At the rev-vdW-DF2//r2SCAN+rVV10 level, MoF6 adsorbed on bare (100) face of copper (cell footprint 1.01 nm²) (remark: this method missed its lab check on desorption) shows a non-dissociative adsorption energy (negative if bound) of -1.12 eV.

According to optB88-vdW//r2SCAN+rVV10, (benzene)(1,3-cyclohexadiene)ruthenium adsorbed on a full inhibitor layer of (dimethylamino)trimethylsilane (bound by SiMe3(NMe2) → SiC5H14N* + ½ H2; 1.9 per nm²) on bare (0001) face of ruthenium (cell footprint 1.57 nm²) (remark: not checked against measurements) has a non-dissociative adsorption energy (negative if bound) of -0.78 eV.

According to rev-vdW-DF2//r2SCAN+rVV10, (cyclopentadienyl)tris(dimethylamido)hafnium adsorbed on a full inhibitor layer of N,N-dimethylaniline (bound by PhNMe2 → C8H10N* + ½ H2; 2.0 per nm²), less one molecule per cell, on bare (110) face of tungsten (cell footprint 1.48 nm²) (remark: not checked against measurements) has a non-dissociative adsorption energy (negative if bound) of -1.78 eV.

At the rev-vdW-DF2//r2SCAN+rVV10 level, tricarbonyl(cycloheptatriene)molybdenum adsorbed on a full inhibitor layer of ethanol (bound by EtOH → C2H5O* + ½ H2; 5.9 per nm²), less one molecule per cell, on bare (110) face of molybdenum (cell footprint 1.54 nm²) (remark: not checked against measurements; it binds more strongly between the inhibitors; the reference layer relaxed to a lower form) shows a non-dissociative adsorption energy (negative if bound) of -0.50 eV.

According to HSE06-D3(BJ)//r2SCAN+rVV10, RuO4 adsorbed on amorphous SiO<sub>2</sub> slab bearing 4.1 surface Si-CH<sub>3</sub> groups per nm² (cell footprint 1.45 nm²) (remark: not checked against measurements; a lower, reacted state exists; one patch of a glass that a learned potential made; the slab may have a lower form) has a non-dissociative adsorption energy (negative if bound) of -0.65 eV.

According to rev-vdW-DF2//r2SCAN+rVV10, tris(cyclopentadienyl)lanthanum adsorbed on amorphous Si<sub>3</sub>N<sub>4</sub> film surface with NH<sub>2</sub> and NH site densities of 4.3 and 4.3 nm⁻², respectively (cell footprint 1.16 nm²) (remark: not checked against measurements; one patch of a glass that a learned potential made; the slab has a lower form) has a non-dissociative adsorption energy (negative if bound) of -1.41 eV.

According to ωB97M-V//r2SCAN+rVV10, H2 adsorbed on a full inhibitor layer of acetylacetone (enol) (bound by Hacac + OH* → C5H7O2* + H2O; 3.1 per nm²) on OH-terminated amorphous Ta<sub>2</sub>O<sub>5</sub> (4.7 OH nm⁻²) (cell footprint 1.27 nm²) (remark: r2SCAN+rVV10 missed its lab check on layers' densities and losses; one patch of a glass that a learned potential made; the slab has a lower form) has a non-dissociative adsorption energy (negative if bound) of -0.11 eV.

According to RPBE//r2SCAN+rVV10, dicarbonyl(cyclopentadienyl)(ethyl)ruthenium adsorbed on TiN(111) with a full monolayer of O at the next-layer N lattice sites and 1/3 ML H bonded to O (cell footprint 0.93 nm²) (remark: not checked against measurements) has a non-dissociative adsorption energy (negative if bound) of 0.23 eV.

At the HSE06-D3(BJ)//r2SCAN+rVV10 level, H2 adsorbed on Mo(CO)6-treated amorphous TiO2 (4.1 OH/nm², Mo(CO)5 adsorbed, CO released) (A = 1.46 nm² per cell) (remark: not checked against measurements; one patch of a glass that a learned potential made) shows a non-dissociative adsorption energy (negative if bound) of -0.09 eV.

At the optB88-vdW//r2SCAN+rVV10 level, tetrakis(dimethylamido)hafnium adsorbed on a full inhibitor layer of acetylacetone (enol) (bound by Hacac + OH* → C5H7O2* + H2O; 2.8 per nm²) on Cu<sub>2</sub>O(100) with 5.6 bridging OH per 100 Å² (model for the native oxide on copper) (cell footprint 1.43 nm²) (remark: not checked against measurements) shows a non-dissociative adsorption energy (negative if bound) of -0.79 eV.

At the ωB97M-V//r2SCAN+rVV10 level, tetrakis(ethylmethylamido)hafnium adsorbed on a full inhibitor layer of (dimethylamino)trimethylsilane (bound by SiMe3(NMe2) + H* → SiC3H9* + C2H7N; 2.5 per nm²), less one molecule per cell, on OH-terminated amorphous HfO<sub>2</sub> (6.7 OH nm⁻²) (cell footprint 1.19 nm²) (remark: not checked against measurements; crowded by its periodic images; one patch of a glass that a learned potential made) shows a non-dissociative adsorption energy (negative if bound) of -1.40 eV.

According to HSE06-D3(BJ)//r2SCAN+rVV10, MoOCl4 adsorbed on a full inhibitor layer of bis(dimethylamino)dimethylsilane (bound by SiMe2(NMe2)2 + H* → SiC4H12N* + C2H7N; 1.8 per nm²) on OH-terminated amorphous Al<sub>2</sub>O<sub>3</sub> (7.2 OH nm⁻²) (cell footprint 1.11 nm²) (remark: not checked against measurements; its electronic state is in doubt; one patch of a glass that a learned potential made; the slab has a lower form) has a non-dissociative adsorption energy (negative if bound) of -0.72 eV.

At the r2SCAN+rVV10 level, B2H6 adsorbed on bare Ge(100) slab with buckled Ge–Ge dimers in p(2×2) periodicity (cell footprint 1.28 nm²) shows a non-dissociative adsorption energy (negative if bound) of -0.38 eV.

According to r2SCAN+rVV10, tetrakis(dimethylamido)hafnium adsorbed on a full inhibitor layer of butanal (bound by butanal + H* → C4H9O*; 3.0 per nm²), less one molecule per cell, on hydroxylated m-ZrO<sub>2</sub>(-111) with 4.5 bridging OH/nm² (cell footprint 1.33 nm²) (remark: not checked against measurements) has a non-dissociative adsorption energy (negative if bound) of -2.08 eV.

At the optB88-vdW//r2SCAN+rVV10 level, bis(ethylcyclopentadienyl)ruthenium adsorbed on a full inhibitor layer of (dimethylamino)trimethylsilane (bound by SiMe3(NMe2) → SiC5H14N* + ½ H2; 2.0 per nm²) on bare Co(0001) (1.47 nm² cell) (remark: not checked against measurements) shows a non-dissociative adsorption energy (negative if bound) of -1.10 eV.

At the r2SCAN+rVV10 level, (ethylcyclopentadienyl)(pyrrolyl)ruthenium adsorbed on AlN(0001) with a mixed 3:1 NH<sub>2</sub>:NH<sub>3</sub> termination, one group on every top Al atom (cell footprint 1.00 nm²) (remark: not checked against measurements; the polar slab has an unscreened field) shows a non-dissociative adsorption energy (negative if bound) of -0.80 eV.